[r2SCAN] LaY3S6 (space group P21/m), (010) surface, 6.0 Å film: valence band maximum below the vacuum level = 6.04 eV
[HSE06] GaAl3P3As (space group Cm): calculated maximum bandgap in the neighbourhood of the Fermi energy = 2.119 eV, calculated energy separation between the highest filled and lowest empty states = 2.119 eV